Simulation summary

Calculations on Sr16AuZr7O32 (P-1) with r2SCAN0 yield an E_form of -3.21 eV atom⁻¹.
Calculations on In2TiO5 (Pnma) with HSE06 yield an E_form of -2.21 eV atom⁻¹.
Calculations on ZnGeS2 (P-3m1) with r2SCAN+rVV10 yield an E_form of -0.51 eV atom⁻¹.
Calculations on SrNb2O6 (Pbcn) with HSEsol yield an E_form of -3.02 eV atom⁻¹.